The (100) surface of Fe4Co3Pd in I4/mmm (7.7 Å film) was studied in HISS, where its work function equals 4.4 eV.

Ba₃Ga₂Ge₂ (010) in Immm (d_slab = 12.4 Å) was studied in DFT (r2SCAN), where its work function equals 3.2 eV.